Simulation summary

* GeTe (germanium(II) telluride) [R3m], polar rhombohedral structure, in uniaxial strain normal to (0001), lateral lattice held: GGA-PBEsol true tensile stress at 15% strain 3.69 GPa, true tensile stress at 18% strain 3.70 GPa, true tensile stress at 21% strain 3.60 GPa
* reaction Al(CH3CH(CH2)CH3)2(acac)* → Al(CH3CH(CH2)CH3)(acac)* + CH3CH(CH2)CH3* on Al-terminated NiAl(100), acac: acetylacetonate: r2SCAN+rVV10//rev-vdW-DF2 (remark: this method puts whole depositions too far uphill) energy of reaction with all species adsorbed separately -0.71 eV